DFT results

r2SCAN+rVV10 predicts that Zr<sub>2</sub>Se<sub>5</sub>S (space group Pm, No. 6) has a volume of 23.4 Å^3/atom.

DFT-PBE predicts that Li<sub>3</sub>Si (space group C2/m, No. 12) has a volume of 16.4 Å^3/atom.